formula	space group	system	theory	remark	result
zinc-blende boron monophosphide	-	Li replacing B	r2SCAN with HSE06 band edges	-	transition level above valence band (+1/0) 0.42 eV; transition level below conduction band (+1/0) 1.54 eV; transition level above valence band (0/-1) 0.78 eV; transition level below conduction band (0/-1) 1.18 eV; transition level above valence band (-1/-2) 1.38 eV; transition level below conduction band (-1/-2) 0.58 eV
an extra Rh atom in amorphous Ga2O3	-	mean over cells' lowest sites	PBEsol on r2SCAN geometries	not checked against measurements; a learned potential made the glass	transition level above valence band (+3/+2) 0.88 eV; transition level above valence band (+2/+1) 1.07 eV
wurtzite ZnO	P63mc	interstitial Pt	r2SCAN with HSE06 band edges	a lower state may be missing; spin-orbit coupling matters here, and is left out; less sure for a partly filled d or f shell; the host's gap may be too narrow	transition level above valence band (+2/+1) 0.64 eV; transition level below conduction band (+2/+1) 1.91 eV; transition level above valence band (+1/0) 1.53 eV; transition level below conduction band (+1/0) 1.01 eV
an extra W atom in organosilicate glass (SiCOH) with CH2 as a quarter of its bridges	-	mean over cells' lowest sites	r2SCAN	not checked against measurements; the glass is a bond-switching model	transition level above valence band (+2/+1) 0.74 eV; transition level above valence band (+1/0) 1.91 eV
zinc-blende CdTe	F-43m	Os on Cd's site, net spin 2 μB at charge 0 and 3 μB at charge -1	HSE06	the spin is unsure	transition level above valence band (0/-1) 1.35 eV; transition level below conduction band (0/-1) 0.17 eV
zinc telluride (ZnTe)	No. 216	Fe interstitial defect	r2SCAN+rVV10 with HSE06 band edges	a lower state may be missing; spin-orbit coupling matters here, and is left out; less sure for a partly filled d or f shell; a charge may not be stable	transition level above valence band (+2/+1) 0.18 eV; transition level below conduction band (+2/+1) 2.15 eV
cubic diamond (carbon)	-	Pt on a lattice site, net spin 0 μB at charge 0 and 1 μB at charge -1, in a metastable form at charge -1	DD-r2SCAN	the spin is unsure	transition level above valence band (0/-1) 4.10 eV; transition level below conduction band (0/-1) 1.49 eV
InAl$_3$P$_4$	No. 215	Na replacing Al, an ordered alloy	DD-RSH-CAM	-	transition level above valence band (+1/0) 0.23 eV; transition level below conduction band (+1/0) 2.31 eV; transition level above valence band (0/-1) 0.78 eV; transition level below conduction band (0/-1) 1.77 eV; transition level above valence band (-1/-2) 1.13 eV; transition level below conduction band (-1/-2) 1.42 eV
luzonite Ga$_3$AlAs$_4$	No. 215	Zn interstitial defect, an ordered alloy	G₀W₀@r2SCAN + r2SCAN relaxation energies	a lower state may be missing; the guest may have taken a host atom's site; not converged with the cell's size; not checked against measurements	transition level above valence band (+2/0) 0.86 eV
Mg$_3$CdTe$_4$	No. 215	Mo interstitial defect, an ordered alloy	DD-RSH-CAM	a lower state may be missing; spin-orbit coupling matters here, and is left out; less sure for a partly filled d or f shell; this method missed its lab check	transition level above valence band (+3/+2) 0.48 eV; transition level below conduction band (+3/+2) 2.88 eV; transition level above valence band (+2/+1) 1.15 eV; transition level below conduction band (+2/+1) 2.21 eV; transition level above valence band (+1/0) 2.72 eV; transition level below conduction band (+1/0) 0.64 eV
antiferroelectric lead zirconium oxide	-	Cr replacing Pb, on the 4g site with 4 O neighbours at a mean 2.50 Å	r2SCAN with HSE06 band edges	less sure for a partly filled d or f shell; the host's gap is unsure; this method missed its lab check	transition level above valence band (+3/+1) 1.14 eV; transition level below conduction band (+3/+1) 2.72 eV; transition level above valence band (+1/0) 2.45 eV; transition level below conduction band (+1/0) 1.41 eV
diamond cubic elemental silicon	No. 227	F interstitial defect adjacent to Ge on a lattice site, net spin 1 μB at charge 0 and 0 μB at charge -1, in a metastable form at charge -1	DD-r2SCAN	one charge is never the lowest (negative U); it has rearranged away from the named sites; the pair isn't bound at some charges; one charge would lose its carrier to a band	transition level above valence band (0/-1) 1.18 eV; transition level below conduction band (0/-1) -0.03 eV
Zn$_4$SeS$_3$	No. 215	F replacing Se, an ordered alloy	G₀W₀@r2SCAN + r2SCAN relaxation energies	the host's gap may be too narrow; not converged with the cell's size; not checked against measurements	transition level above valence band (+1/-1) 2.66 eV
bixbyite In2O3	Ia-3	Hf on In's site next to N on O's site, in its lowest form at each charge	r2SCAN	the pair may not be bound; its two charges lie on unlike sites or axes; not checked against measurements	transition level above valence band (+2/+1) 0.48 eV; pressure coefficient of the transition level's height above the valence band (+2/+1) -16 meV/GPa; pressure coefficient of the transition level's depth below the conduction band (+2/+1) 50 meV/GPa
cubic scandium(III) oxide	No. 206	N replacing O adjacent to Mg replacing Sc, in its lowest form at each charge	HSE06	not checked against measurements	transition level above valence band (+3/+2) 1.24 eV; pressure coefficient of the transition level's height above the valence band (+3/+2) -17 meV/GPa; pressure coefficient of the transition level's depth below the conduction band (+3/+2) 25 meV/GPa
beta-trisilicon tetranitride	-	Hf replacing Si adjacent to C replacing Si, net spin 1 μB at charge -1 and 0 μB at charge -2	DD-r2SCAN	it has rearranged away from the named sites	transition level above valence band (-1/-2) 4.51 eV; transition level below conduction band (-1/-2) 2.44 eV
rutile GeO2	P42/mnm	interstitial Au	G₀W₀@r2SCAN + r2SCAN relaxation energies	a lower state may be missing; spin-orbit coupling matters here, and is left out; less sure for a partly filled d or f shell; an unsure finite-size correction; the host's gap may be too narrow; not converged with the cell's size; not checked against measurements	transition level above valence band (+4/+3) 0.15 eV; transition level above valence band (+3/+2) 1.26 eV
monoclinic hafnium dioxide	-	Y replacing Hf adjacent to Ti replacing Hf, in its lowest form at each charge	DD-r2SCAN	the pair may not be bound; its two charges lie on unlike sites or axes; not checked against measurements	transition level above valence band (-2/-3) 5.97 eV; pressure coefficient of the transition level's height above the valence band (-2/-3) 41 meV/GPa; pressure coefficient of the transition level's depth below the conduction band (-2/-3) -34 meV/GPa
In3AlAs4	P-43m	Au on In's site, an ordered alloy	G₀W₀@r2SCAN + r2SCAN+rVV10 relaxation energies	spin-orbit coupling matters here, and is left out; less sure for a partly filled d or f shell; a charge may not be stable; not converged with the cell's size; not checked against measurements	transition level above valence band (-1/-2) 1.01 eV
hafnium zirconate (HfZrO$_4$)	No. 4	Li replacing Hf, an ordered alloy	G₀W₀@r2SCAN + r2SCAN relaxation energies	a charge may not be stable; the host's gap may be too narrow; the carriers probably lie mostly on the host's atoms; a doubtful quasiparticle; not converged with the cell's size; not checked against measurements	transition level above valence band (0/-1) 0.64 eV
Al$_4$Sb$_3$As	No. 215	Rh replacing Al, an ordered alloy	r2SCAN+rVV10 with HSE06 band edges	spin-orbit coupling matters here, and is left out; less sure for a partly filled d or f shell; a lower state may be missing	transition level above valence band (+1/0) 0.49 eV; transition level below conduction band (+1/0) 0.93 eV; transition level above valence band (0/-1) 1.06 eV; transition level below conduction band (0/-1) 0.37 eV
Ru atom dissolved interstitially in amorphous GeSe	-	mean over cells' lowest sites	PBEsol on r2SCAN geometries	not checked against measurements; a learned potential made the glass; a charge between them is left out, as it didn't stay on the guest	transition level above valence band (+2/0) 0.14 eV
wurtzite aluminium nitride	No. 186	native N interstitial adjacent to Y replacing Al, in its lowest form at each charge	HSE06	not checked against measurements	transition level above valence band (0/-1) 2.59 eV; pressure coefficient of the transition level's height above the valence band (0/-1) 3 meV/GPa; pressure coefficient of the transition level's depth below the conduction band (0/-1) 40 meV/GPa
orthorhombic Sb2Se3	Pnma	I on Se's site, on the 4c site with 3 Sb neighbours at a mean 2.76 Å	DD-RSH-CAM	a lower state may be missing; this method missed its lab check	transition level above valence band (+1/-1) 1.19 eV; transition level below conduction band (+1/-1) 0.18 eV